Task: estimate the HSE06 result for MgScAlO₄ [P2/m, #10].
Answer: theoretical electronic band gap 5.97 eV

In the lab, Bi12GeO20 (I23) shows an optical gap of 3.0 eV (approximate absorption edge).
Q: What does HSE06 with spin-orbit coupling give for Bi12GeO20 [I23]?
A: The theoretical electronic band gap is 3.28 eV.

Q: What does G0W0 with spin-orbit coupling give for Ag₂HgGeTeS₃ [P1, #1]?
A: The theoretical electronic band gap is 1.46 eV.

Q: What does r²SCAN give for SrIrGa₃ [I4mm, #107]?
A: The theoretical electronic band gap is 0.00 eV.

Q: What does HSE06 give for Lu2CdSe4 [Fd-3m]?
A: The theoretical electronic band gap is 1.52 eV.

Task: estimate the HSE06 result for ZnAlAsTe [R3m, #160].
Answer: theoretical electronic band gap 1.93 eV

Task: estimate the HSE06 result for Cu₂MgGeTe₄ [I4̄2m, #121].
Answer: theoretical electronic band gap 0.88 eV

Task: estimate the r²SCAN result for Zr₅Sn₃B [P6₃/mcm, #193].
Answer: theoretical electronic band gap 0.00 eV

Q: What does r²SCAN give for InTi5N4 [P63/mmc]?
A: The theoretical electronic band gap is 0.00 eV.

Task: estimate the G0W0 with spin-orbit coupling result for GeSeS [P2₁/c, #14].
Answer: theoretical electronic band gap 3.08 eV

Q: What does r2SCAN+rVV10 give for Ti₃NbSn₂C₂ [P3m1, #156]?
A: The theoretical electronic band gap is 0.00 eV.

Q: What does HSE06 with spin-orbit coupling give for RbNa2Bi [Pmmn]?
A: The theoretical electronic band gap is 0.05 eV.